First-principles data

Q: What does DFT-PBE give for tetragonal lead titanate (remark: doubtful: it includes the strain energy of another functional's geometry)?
A: The E − E(Pm-3m) is -30.22 meV per atom.

Q: What does DFT-PBEsol give for yttrium orthoaluminate (R-3c, #167)?
A: The E − E(Pm-3m) is -102.4 meV per atom.